RaSb2O6 in P-31m
functional: mBJ
me*: 0.55 m₀

K2O in P42/mnm
functional: DFT (LDA)
remark: doubtful
hole effective mass mh* harmonically averaged over directions: 2.540 m₀